Relaxed structures from a DFT study of a free-standing 0.63 nm diameter [100] nanowire of Ta2Si (I4/mcm); 12 atoms per repeat

They can include metastable forms, forms that only their symmetry keeps from distorting, and reference structures, such as a clean host or a free molecule. Many lattices were held, and may come from another functional.

A wire (4 Si and 8 Ta atoms), relaxed in PBEsol:
12
Lattice="6.17 0 0 0 16.7 0 0 -8.35 14.4626" pbc="T F F"
Ta 5.159 5.286 5.038
Si 0.052 2.9 5.191
Ta 2.142 4.446 5.678
Ta 1.011 6.543 6.573
Ta 4.103 2.928 6.797
Si 0 4.375 7.068
Ta 4.028 5.751 7.27
Ta 0.992 2.176 7.577
Ta 2.067 4.356 8.54
Si 6.118 5.926 8.882
Si 3.085 1.971 9.037
Ta 5.178 3.444 9.124

A wire (4 Si and 8 Ta atoms), relaxed in r2SCAN:
12
Lattice="6.17 0 0 0 16.7 0 0 -8.35 14.4626" pbc="T F F"
Ta 5.166 5.294 5.027
Si 0.047 2.899 5.188
Ta 2.14 4.451 5.67
Ta 1.004 6.556 6.567
Ta 4.102 2.91 6.796
Si 0 4.375 7.068
Ta 4.029 5.76 7.267
Ta 1.006 2.171 7.575
Ta 2.068 4.353 8.558
Si 6.123 5.928 8.883
Si 3.085 1.959 9.048
Ta 5.164 3.445 9.129

A wire (4 Si and 8 Ta atoms, net moment 1 μB), relaxed in r2SCAN:
12
Lattice="6.17 0 0 0 16.7 0 0 -8.35 14.4626" pbc="T F F"
Ta 5.076 5.249 5.021
Si 0.027 2.897 5.192
Ta 2.161 4.433 5.627
Ta 1.094 6.553 6.612
Ta 4.094 2.918 6.801
Si 0 4.4 7.047
Ta 4.009 5.799 7.293
Ta 0.994 2.176 7.575
Ta 2.076 4.35 8.548
Si 6.143 5.924 8.885
Si 3.085 1.953 9.052
Ta 5.176 3.446 9.124
